{"formula": "GaAl2B2N5", "sg": "Imm2", "case": "under 8 GPa", "xc": "r²SCAN", "remark": "without LO-TO splitting", "highest phonon wavenumber at q = 0 (without LO–TO splitting) [1/cm]": 1027}
{"formula": "Fe5Al4Si", "sg": "P4/mmm", "xc": "vdW-DF-cx", "net spin moment [μB per atom]": 0.25}